Calculated properties

With TASK, we obtain for H-decorated Pt_Si near the (001) Si–SiO₂ interface (depth in Si = 3.6 Å, relative to interface 1) (remark: one site in one model; one charge is only metastable; not checked against measurements) a transition level above valence band of Si (-1/-2) of 1.31 eV.